First-principles data

Crystal, Case, Method, Remark, Result
CH2N* → HCN* + H* on the Si-terminated (10-11) surface of hexagonal MoSi2, -, r2SCAN+rVV10//rev-vdW-DF2, not checked against measurements, ΔE_rxn (species adsorbed separately) -0.24 eV
clean Al(110) surface after uptake of 2.2 N atoms/nm², "reaction 1/2 N2(g) → N(surface), 0.90 nm² supercell", r2SCAN+rVV10, "this method missed its lab check; a rebuilt layer, which a real surface needn't reach", "coverage-averaged reaction energy, 0 → this coverage -1.56 eV; ΔEr averaged over the coverage interval starting at 1.1 nm⁻² and ending at this coverage -1.74 eV"
amorphous 5:1:3 indium-gallium-zinc oxide, "O atom (bonded to 4 In; 3.73 Å from the defect) at an O vacancy holding two H (charge +2; as one H on metal and a hydroxyl; the missing O was bonded to 3 In and 1 Zn; nearest metals In at 2.0 Å, In at 2.5 Å, In at 2.6 Å, Zn at 2.6 Å and In at 3.6 Å)", r²SCAN, "not checked against measurements; a learned potential made the glass; without the cell's charged background, about 0.2 eV higher per unit of positive charge; with the core hole its sign may differ", "O 1s binding energy shift in the initial-state approximation, relative to the O mean in the pristine film 0.17 eV; defect-induced initial-state shift in the O 1s binding energy of the same atom 0.10 eV"
ligand substitution [Ga(H2O)6]³⁺ + S2O3²⁻ → [Ga(S2O3)(H2O)5]⁺ + H2O in water, "ligand, in any protonation state: thiosulfate", r2SCAN-D4/SMD//B3LYP-D4 with no outer waters, the same calculation in ωB97M-V/SMD missed its lab check; the method's mean absolute error on like measurements is 8.8 log units, log10 K_assoc at T = 25 °C 18.2
amorphous Si3N4 surface with 4.3 NH2 nm⁻² and 4.3 NH nm⁻², "bis(ethylcyclopentadienyl)ruthenium adsorbed on a full inhibitor layer of dichlorodimethylsilane (bound by SiMe2Cl2 + H* → SiC2H6Cl* + HCl; 2.6 per nm²), surface cell area 1.16 nm²", r2SCAN+rVV10, not checked against measurements; one patch of a glass that a learned potential made; the slab has a lower form, "molecular adsorption energy, E(surface + molecule) − E(surface) − E(molecule) -0.82 eV"
"InGaZnO4 (amorphous, bare surface)", "N atom (bonded to 2 C and Ti, and to Ga of the surface) of intact adsorbed Ti(NMe2)4, coverage = 0.86/nm2", r2SCAN ΔSCF on r2SCAN+rVV10 geometries, "not checked against measurements; one small patch, and a learned potential made the glass; at best metastable, as a reacted form is lower", N 1s core-electron binding energy shift ΔCEBE relative to N with 2 C and Ti as bonded neighbours in Ti(NMe2)4 vapour 1.21 eV; initial-state part of the N 1s shift (relative to N bonded to 2 C and Ti in gaseous Ti(NMe2)4) 2.28 eV; final-state (screening) part of the N 1s shift (relative to N bonded to 2 C and Ti in gaseous Ti(NMe2)4) -1.07 eV
a-Al2O3 on (-201)-oriented β-Ga2O3, "O vacancy with added F (charge +1; 0.9 Å into the amorphous Al2O3 from the interface; nearest its centre are F at 0.0 Å, Al at 1.8 Å and Al at 1.8 Å) in a stack", PBEsol on HSE06 geometries, atoms' shifts narrowly missed their lab check; one small model of the interface; the glass has partly ordered, "change in Al 2p binding energy on introducing the defect (initial-state model, 2-atom average at 1.8 Å from the defect centre) 0.95 eV; initial-state Al 2p XPS shift produced by the defect at a single atomic site 2.6 Å from its center 0.49 eV; initial-state O 1s XPS shift produced by the defect at a single atomic site 2.6 Å from its center 0.49 eV; defect-induced initial-state O 1s binding-energy shift averaged over 2 atoms 2.7 Å from the defect center (lower-valued of 2 site types at that distance) 0.36 eV; initial-state contribution to the defect-induced O 1s binding-energy shift ΔEB of an individual atom 2.7 Å from the defect center (algebraically higher of 2 distinct shifts at that distance) 0.49 eV; initial-state O 1s core-level shift (CLS) in binding energy due to the defect for a single atom at 2.8 Å from its centre (lower in value of 2 inequivalent sites there) 0.44 eV"
amorphous 2:1:1 indium-gallium-zinc oxide, "Zn atom (bonded to 4 O; 3.78 Å from the defect) at an O vacancy holding one H (charge +1; as H on metal; the missing O was bonded to 1 In, 1 Ga and 1 Zn; nearest metals Zn at 1.7 Å, In at 2.1 Å, Ga at 2.5 Å, Ga at 3.0 Å and Zn at 3.6 Å)", r²SCAN, "not checked against measurements; a learned potential made the glass; includes a lasting rearrangement of the glass; without the cell's charged background, about 0.2 eV higher per unit of positive charge; with the core hole its sign may differ", "Zn 1s binding energy shift in the initial-state approximation, relative to the Zn mean in the pristine film -0.13 eV; defect-induced initial-state shift in the Zn 1s binding energy of the same atom -0.21 eV"